Calculated properties

* Ba1 O6 Ta4 (P4/mmm, no. 123): HSE06 calculated bandgap 0.00 eV